First-principles data

- KScAu2Al2 [Cm, #8]: PET-OMat-S (machine-learned potential) softest optical mode frequency at q = 0 (negative if unstable) 61.67 cm^-1
- PbSnSSe [Pmm2]: LDA softest optical mode frequency at q = 0 (negative if unstable) 32.35 cm^-1
- scheelite-type CeAsO4: MACE-MPA-0 (machine-learned potential) softest optical mode frequency at q = 0 (negative if unstable) 98.25 cm^-1
- BaAl2SnO6 [R32, #155]: MACE-MPA-0+D3(BJ) (machine-learned potential) softest optical mode frequency at q = 0 (negative if unstable) -219.8 cm^-1
- YCl3, freestanding sheet, under an in-plane biaxial strain of +0.75%: PBE softest optical mode frequency at q = 0 (negative if unstable) 51.88 cm^-1
- Mg2SnHfO6 [R3, #146]: MACE-MPA-0 (machine-learned potential) softest optical mode frequency at q = 0 (negative if unstable) 133.8 cm^-1
- BaCaTiO4 [I4mm, #107], keeping the BaSrTiO4 lattice: PBEsol softest optical mode frequency at q = 0 (negative if unstable) -114.6 cm^-1, average high-frequency dielectric constant 5.144, direction-averaged n(0) 2.268, birefringence (ne − no) -0.053
- BaMg3Al2Nb2O12 [I4mm]: PBEsol softest optical mode frequency at q = 0 (negative if unstable) -175.9 cm^-1
- ordered Ba0.5Ca0.5ZrO3 [Pm, #6]: SevenNet-l3i5 (machine-learned potential) softest optical mode frequency at q = 0 (negative if unstable) 63.17 cm^-1
- MgPdF4 [Cmmm, #65]: MACE-MPA-0 (machine-learned potential) softest optical mode frequency at q = 0 (negative if unstable) 64.02 cm^-1
- ScSbSe3 [R3m, #160]: LDA softest optical mode frequency at q = 0 (negative if unstable) 59.36 cm^-1
- YScO3 [R-3c, #167]: PBEsol softest optical mode frequency at q = 0 (negative if unstable) -177.1 cm^-1